Simulation summary

| Formula | Space group | Functional | Remark | Energy of mixing from PtGa4 and AgGa4 in the Ccce structure [meV/atom] |
|---|---|---|---|---|
| AgPtGa8 | C222, orthorhombic | optB88-vdW | doubtful: it includes the strain energy of another functional's geometry | 8.260 |